r²SCAN+D3(BJ) predicts that TaWS4 (P-6m2) has an a of 3.246 Å and a cell parameter along the c axis of 12.29 Å.
r2SCAN predicts that ordered Sn0.4375Ge0.4375Si0.125 (P3m1, trigonal) has an a of 4.267 Å and a cell parameter along the c axis of 28.02 Å.
r2SCAN predicts that PdAu2In (P4/mmm) has an a of 4.110 Å and a cell parameter along the c axis of 4.132 Å.
PBEsol predicts that KCeS2 (R-3m, rhombohedral) has an a of 4.142 Å and a cell parameter along the c axis of 21.75 Å. In experiments on it, a = 4.223, c = 21.8 Å (α-NaFeO2 type, X-ray diffraction).
r2SCAN gives Sc2HfCu (P4/mmm, tetragonal) an a of 3.170 Å, a cell parameter along the c axis of 7.992 Å, a density of 6.862 g/cm3, an average nearest-neighbor distance of 2.900 Å and a minimum interatomic distance of 2.810 Å.
r2SCAN gives CdHg2Te3 (Pm, monoclinic) an a of 8.045 Å, a unit cell dimension b of 4.648 Å and a cell parameter along the c axis of 11.38 Å.
r2SCAN gives the W_{Ga} defect in rhombohedral perovskite lanthanum gallium oxide (1 in 8) an a of 5.571 Å, a cell parameter along the c axis of 13.37 Å, a ⟨d_NN⟩ (dopant site, 6-fold coordination) of 2.077 Å and a per-atom volume change ΔV/V_0 of 1.589 %.
r2SCAN gives Zr2PtGa2 (P4/mbm) an a of 6.513 Å and a cell parameter along the c axis of 4.201 Å.
PBEsol gives Sc substituting for Ti in LiTiFePt (F-43m) (1 in 8) an a of 5.914 Å, a ⟨d_NN⟩ (dopant site, 8-fold coordination) of 2.631 Å and a per-atom volume change ΔV/V_0 of 1.753 %.
r2SCAN predicts that ordered Mg0.875Zn0.125 (P-6m2, hexagonal) has an a of 6.238 Å and a cell parameter along the c axis of 5.031 Å.
r2SCAN gives the Mo_{Ta} defect in tantalum monophosphide (I4_1md, tetragonal) (1 in 18) an a of 3.316 Å, a ⟨d_NN⟩ (dopant site, 6-fold coordination) of 2.504 Å and a per-atom volume change ΔV/V_0 of -0.542 %.
r2SCAN predicts that the Mn_{Sn} defect in AgCu2SnSe4 (I-42m, tetragonal) (1 in 4) has an a of 5.766 Å, a cell parameter along the c axis of 11.31 Å, a ⟨d_NN⟩ (dopant site, 4-fold coordination) of 2.438 Å and a per-atom volume change ΔV/V_0 of -1.633 %.
r2SCAN gives La5Ag2Sb (I4/mcm, tetragonal) an a of 8.594 Å and a cell parameter along the c axis of 13.50 Å.
r2SCAN predicts that the Zn_{Nb} defect in niobium(II) oxide (Pm-3m, cubic) (1 in 12) has an a of 4.214 Å, a ⟨d_NN⟩ (dopant site, 4-fold coordination) of 2.187 Å and a per-atom volume change ΔV/V_0 of -0.243 %.
r2SCAN gives Pd substituting for Ni in NiZnAs (F-43m) (1 in 8) an a of 5.660 Å, a ⟨d_NN⟩ (dopant site, 8-fold coordination) of 2.550 Å and a per-atom volume change ΔV/V_0 of 2.509 %.
r2SCAN gives the Y_{Ba} defect in rhombohedral Ba2BiSbO6 (1 in 8) an a of 6.083 Å, a cell parameter along the c axis of 14.76 Å, a ⟨d_NN⟩ (dopant site, 3-fold coordination) of 2.316 Å and a per-atom volume change ΔV/V_0 of 0.308 %.
r2SCAN predicts that ZrAg5 (C2/m, monoclinic) has an a of 9.808 Å, a unit cell dimension b of 2.933 Å, a cell parameter along the c axis of 8.329 Å, a density of 9.673 g/cm3, an average nearest-neighbor distance of 2.899 Å and a β angle of the conventional unit cell of 115.4 °.
r2SCAN gives the Ga_{Ge} defect in wurtzite-derived magnesium germanium nitride (1 in 8) an a of 5.517 Å, a unit cell dimension b of 6.620 Å, a cell parameter along the c axis of 5.175 Å, a ⟨d_NN⟩ (dopant site, 4-fold coordination) of 1.933 Å and a per-atom volume change ΔV/V_0 of 0.639 %.
r2SCAN predicts that Ta2NbIr (P42/mmc) has an a of 5.160 Å and a cell parameter along the c axis of 5.109 Å.
r2SCAN predicts that AgCu3Al3 (R3m) has an a of 2.751 Å, a cell parameter along the c axis of 45.54 Å, a density of 6.334 g/cm3, an average nearest-neighbor distance of 2.615 Å and a minimum interatomic distance of 2.492 Å.
PBEsol predicts that PdAu2Sn4 (P-1) has an a of 4.175 Å, a unit cell dimension b of 6.761 Å, a cell parameter along the c axis of 6.840 Å, a density of 10.26 g/cm3, an average nearest-neighbor distance of 2.717 Å and an average distance between Sn and its 5 nearest neighbours of 2.793 Å.
PBEsol predicts that a film with its surfaces parallel to the (110) planes of Mg3Zn2In (about 9 Å thick (on the ordered crystal's own axes)) has an a of 4.589 Å, a unit cell dimension b of 10.85 Å, an average nearest-neighbor distance of 2.849 Å and an out-of-plane distance between the outermost atoms of 7.869 Å.
PBEsol predicts that the Br_{S} defect in ordered PbSe0.5S0.5 (P4/mmm, tetragonal) (under +0.75% of biaxial strain in the (001) plane, 25% Br) has an a of 4.281 Å, a cell parameter along the c axis of 6.066 Å, a ⟨d_NN⟩ (dopant site, 6-fold coordination) of 3.151 Å and a per-atom volume change ΔV/V_0 of 1.178 %.
r2SCAN gives ScZnGe (P6_3/mmc, hexagonal) an a of 4.101 Å and a cell parameter along the c axis of 14.58 Å.